Simulation summary

Formula, Case, Method, Remark, Thermodynamically stable charge state for EF at the ZnO valence band maximum [e], Stable charge state at the CBM of ZnO [e]
oxygen vacancy near the interface between amorphous Al2O3 and ZnO(11-20), "within ZnO, 0.5 Å from interface no. 1", TASK, one site in one model; shallow levels aren't counted, 2, 0.00